{"formula": "AuPd6Co", "sg": "P4/mmm, tetragonal", "xc": "DFT (r2SCAN)", "average Bader volume of Co [Å3]": 11.0, "average Bader volume of Pd [Å3]": 15.2, "average Bader volume of Au [Å3]": 17.2}
{"formula": "Fe2YSi2B", "sg": "P4/mmm, tetragonal", "xc": "r²SCAN + spin-orbit coupling", "MCA constant [MJ/m³]": -0.15, "magnetic anisotropy energy (MAE) [meV per magnetic atom]": -0.038}